A two-dimensional structure of NiF2 was studied in PBE (remark: without LO-TO splitting), where its highest phonon wavenumber at q = 0 (without LO–TO splitting) equals 417 1/cm.

Within LDA, AuCu3Sn4 in C2 (+0.5% biaxial strain in the (001) plane) is found to have a computed electronic band gap of 0.0 eV.

TiNb3Co4 in #123 (under biaxial strain of -1% in the (001) plane) was studied in LDA, where its net magnetization equals 0.0 Bohr magnetons per atom.

Within PBEsol, TiAs in Fm-3m is found to have a DOS near EF (about ±0.2 eV) of 0.732 states/eV per atom, a ⟨vF⟩ of 4.590 10⁵ m/s and an energy relative to the P63/mmc phase of 103.4 meV atom⁻¹.